Calculated properties

Task: estimate the MACE-MPA-0 (machine-learned potential) result for W4MoN5 in No. 187 (-0.5% [0001] uniaxial strain).
Answer: strain energy per atom 0.652 meV atom⁻¹ and σ (uniaxial, tension positive) -4.214 GPa

Task: estimate the LAK result for Ag2CuSn in No. 11 ((100) biaxial strain, ε = +1.5%) (remark: doubtful: it includes the strain energy of another functional's geometry).
Answer: strain energy per atom -17.27 meV atom⁻¹

Task: estimate the DFT (PBEsol) result for FeTi2S4 in No. 12 (+3% biaxial strain in (001), no Poisson relaxation) (remark: doubtful).
Answer: strain energy per atom 21.97 meV atom⁻¹

Q: What does DFT-LDA give for InAlO3 in No. 194 ((10-10) biaxial strain, ε = -1%)?
A: The strain energy per atom is 2.370 meV atom⁻¹ and the average in-plane stress (σxx + σyy)/2 (tensile > 0) is -3.300 GPa.